First-principles data

## Zr2ON2 in C2/m
the Bethe-Salpeter equation for an X-ray absorption spectrum (on r²SCAN's bands) results
remark: at one of N's 3 sites
BSE-calculated cross-section σ at the first peak of the nitrogen K-edge NEXAFS spectrum: 1.64 Mb